Task: estimate the r²SCAN result for BaCa3 (Fm-3m).
Answer: single-crystal elastic constant C11 19.8 GPa, single-crystal elastic constant C12 11.6 GPa and single-crystal elastic constant C44 14.6 GPa

Task: estimate the r²SCAN result for ZrCo2Ga5 (I4/mmm).
Answer: single-crystal elastic constant C11 221 GPa, single-crystal elastic constant C12 51.5 GPa, single-crystal elastic constant C13 93.4 GPa, single-crystal elastic constant C33 210 GPa, single-crystal elastic constant C44 84.0 GPa and single-crystal elastic constant C66 84.2 GPa